1. Sr₂Rh₅Zn₅ in Pmmm: SOGGA11 density of states within about 0.4 eV of the Fermi level 0.608 states/eV per atom
2. Ca₂PdAl₃ in R-3m, In dopant on an Al site (In_Al), 1 in every 12 substituted: AM05 (remark: doubtful: it includes the strain energy of another functional's geometry) substitution energy 0.04 eV
3. uranium diarsenide(100) slab in P4/nmm, slab thickness = 9.8 Å: PBEsol magnetic moment 0.50 μB/atom
4. L12-ordered Fe₃Pt, Cu dopant on a Fe site (Cu_Fe), 1 in every 24 substituted: PBEsol lattice constant a 3.673 Å, mean distance from the doped site to its 12 nearest neighbours 2.590 Å, change in volume per atom -0.063 %
5. HfZrVS₆ in R3, neutral missing vanadium atom (Va_V), 36-atom supercell: vdW-DF-C09 density of states within about 0.4 eV of the Fermi level 0.369 states/eV per atom, net spin moment of the cell 0.000 μB, largest spin moment on one atom 0.000 μB
6. Ba₃ScPb₂O₉ in P-3m1, neutral missing Ba atom (v_Ba) (site 2 of 2), vs. pure elements, 30 atoms/cell: SevenNet-0 (machine-learned potential) formation energy 9.10 eV
7. Ge₄SSe₂Te, Br dopant on a Se site (Br_Se) (site 1 of 2) in a sheet, 1 in every 8 substituted: HSE06 work function 4.26 eV
8. NaBeSb(11-20) slab in P6₃/mmc, slab thickness = 4.1 Å: TASK calculated band gap 2.66 eV
9. Cs₂Na₄CuAgO₄ in Cmmm: HSE06 formation energy -1.02 eV/atom
10. AgCuZnGeTe₄ in I-4, Au dopant on an Ag site (Au_Ag), 1 in every 4 substituted: HSE06 density of states within about 0.4 eV of the Fermi level 0.035 states/eV per atom
11. Ti₂Nb₅Mo in I4/mmm: r2SCAN lattice constant a 4.599 Å, lattice constant c 13.18 Å, density 7.816 g/cm³, mean distance to the nearest neighbour 2.809 Å, shortest distance between two atoms 2.791 Å
12. Hf2Zr2S7Se in P3m1, Br substituting for S (site 1 of 7), 1 in 28: r2SCAN+D3(BJ)-ATM (remark: doubtful) net spin moment of the cell 0.339 μB, largest spin moment on one atom 0.060 μB